## hexagonal Ta4AuC2As in P-6m2
optB88-vdW results
density of states within about 0.2 eV of the Fermi level: 0.329 states/eV per atom